Simulation summary

According to PET-MAD (a learned potential), the Mo Σ3(112) grain boundary with B substituted at the loose site has a segregation energy per defect of -0.1 eV, a boundary energy of 0.459 J/m² and an excess volume of 0.735 Å.
According to r2SCAN (our DFT code, on a learned potential's structure), a Σ13(134) GB in Rh has a specific resistance of 0.4278 fΩ m².
According to a tunnelling model on HSE06 + SOC, the Ga-for-Si substitution in layer 2 of a-Ti0.62(Si,Ge)0.38/Si0.5Ge0.5 interface sample 3 (site 1, NN: 1 Ge + 3 Si) has a log10 of the contact resistivity in Ω cm² of -9.02.
At the a tunnelling model on r2SCAN (our DFT code, unrelaxed) level, Se for Si in plane 2 (site 1, with 1 Ti and 4 Si as neighbours) at a contact of amorphous Ti0.50Si0.50 on Si, sample 3 shows a log10 of the contact resistivity in Ω cm² of -9.40.
At the r2SCAN (VASP, free layers: 2, layers: 4) level, O* on strained Sc(0001) (ε = -4.8%) shows a O adsorption energy at 1/4 ML of -6.46 eV, a change in work function at 1/4 ML of -0.06 eV and a upright O vibration at 1/4 ML of 353 cm⁻¹.
At the the mean of r2SCAN and BEEF-vdW level, oxygen on a monolayer of Tc on Pd(111) at +2% strain shows a O adsorption energy at 1/4 ML of -4.10 eV, a O adsorption energy from 1/4 to 1/2 ML of -3.56 eV, a O adsorption energy from 1/2 to 1 ML of -3.08 eV, a change in work function at 1/4 ML of -0.06 eV, a upright O vibration at 1/4 ML of 429 cm⁻¹ and an energy of swapping the top two layers under oxygen of 0.71 eV/atom.
According to PET-MAD (a learned potential, unrelaxed), the B-doped a-Ti0.50Si0.50/Si contact (sample 26, dopant on Si site 2 in plane 3, with 4 Si neighbors) has a segregation energy from the bulk of -0.458 eV.
According to PET-MAD (a learned potential, unrelaxed), the Se-doped a-Ti0.50Ge0.50/Ge contact (sample 1, dopant on Ge site 2 in plane 2, with 4 Ge neighbors) has a segregation energy from the bulk of -0.636 eV.
According to r2SCAN (VASP, relaxed), substitutional Sn on Si site 1 (6 Ti and 2 Si neighbors) in the film of the amorphous Ti0.50Si0.50/Si contact (sample 11) has a segregation energy from the bulk of 0.418 eV, a shift of the electron barrier of 0.00221 eV and a volume added by the dopant of 4.79 Å³.
At the CCSD(T) (PySCF, jul-cc-pV(D+d)Z) level, Cl3Si-OH bond activation by insertion of AlH shows a binding energy of the complex of 18.50 kJ/mol, an insertion barrier of 18.53 kJ/mol and a reaction energy of -145.87 kJ/mol.
According to r²SCAN, the As-for-Si substitution in layer 4 of a-Ti0.33(Si,Ge)0.67/Si0.5Ge0.5 interface sample 4 (site 1, NN: 1 Ge + 3 Si) has a volume added by the dopant of 3.40 Å³, an energy left once the dopant is taken out of 0.00042 eV and a volume change left once the dopant is taken out, in size of 0.11 Å³.
At the r2SCAN (our DFT code, on a learned potential's structure) level, the Cu Σ11(113) boundary containing one tight-site vacancy per 2-fold cell shows a specific resistance of 0.2151 fΩ m².
According to PET-MAD (a learned potential), oxygen adsorbed on a Pb bilayer on Tl(0001) at a strain of +4% has a O adsorption energy at 1/4 ML of -2.58 eV, a O adsorption energy from 1/4 to 1/2 ML of -2.65 eV, a O adsorption energy from 1/2 to 1 ML of -2.71 eV and a upright O vibration at 1/4 ML of 244 cm⁻¹.
According to the mean of r2SCAN and BEEF-vdW, the Co/Cu/Ni(111) surface (one Co layer) with adsorbed oxygen has a O adsorption energy at 1/4 ML of -2.75 eV, a O adsorption energy from 1/4 to 1/2 ML of -1.82 eV, a O adsorption energy from 1/2 to 1 ML of -1.29 eV, a upright O vibration at 1/4 ML of 490 cm⁻¹ and an energy of swapping the top two layers under oxygen of 0.40 eV/atom.
According to r2SCAN (VASP, unrelaxed), Si0.5Ge0.5 contacted by an amorphous Ti0.50(Si,Ge)0.50 film incorporating aluminum on silicon site 3 (adjacent to 3 Ti, 1 Ge and 2 Si, sample 17) has a segregation energy from the bulk of -0.654 eV and a shift of the electron barrier of 0.089 eV.
According to r²SCAN, a Σ5(310) grain boundary in Cu with S in hole 1 and O in hole 2 has a segregation energy per defect of -1.32 eV, a boundary energy of -1.12 J/m² and an excess volume of 1.33 Å.
According to HSE06 + SOC, In for Si in the film (site 4, with 6 Ti and 2 Si as neighbours) at a contact of amorphous Ti0.50Si0.50 on Si, sample 15 has a segregation energy from the bulk of -1.75 eV and a shift of the electron barrier of -0.210 eV.
At the PET-MAD (a learned potential) level, atomic oxygen on the W(110) surface following a 300 L O2 exposure at 600 K shows an adsorption energy of the last O atoms of -4.42 eV and a mean O adsorption energy of -4.77 eV.
At the PET-MAD (a learned potential) level, oxygen on Ir(111) at -0.5% strain shows a O adsorption energy at 1/4 ML of -2.73 eV, a O adsorption energy from 1/4 to 1/2 ML of -2.36 eV, a O adsorption energy from 1/2 to 1 ML of -1.07 eV and a upright O vibration at 1/4 ML of 489 cm⁻¹.
At the BEEF-vdW (VASP) level, atomic oxygen on the Pd(111) surface following a 30 L O2 exposure at 400 K shows an adsorption energy of the last O atoms of -1.22 eV and a mean O adsorption energy of -1.24 eV.
At the HSE06 (CP2K, on relaxed structures, arrangements: 3) level, Ge hopping along O-Ge(for Si⁴⁺)-O at a Si(001)/SiO2 interface, model A (around 1: Si-O-Si 118° and 132°) shows a formation energy relative to the atom in crystalline Si of 2.84 eV and an energy change in the hop of -0.446 eV.
At the HSE06 + SOC level, the phosphorus interstitial at site 2 (1 Ti and 4 Si neighbours) in an amorphous Ti0.50Si0.50 contact layer on silicon (sample 1) shows a segregation energy from the bulk of -0.768 eV and a shift of the electron barrier of 0.106 eV.
At the PET-MAD (a learned potential) level, a Σ3(112) grain boundary in Cu with S in hole 1 and S in hole 2, in a 2-fold cell shows a segregation energy per defect of -0.356 eV, a boundary energy of 0.291 J/m² and an excess volume of 1.38 Å.
According to a tunnelling model on HSE06 + SOC, Se for Si in plane 4 (site 2, with 2 Ge and 2 Si as neighbours) at a contact of amorphous Ti0.50(Si,Ge)0.50 on Si0.5Ge0.5, sample 13 has a log10 of the contact resistivity in Ω cm² of -9.43.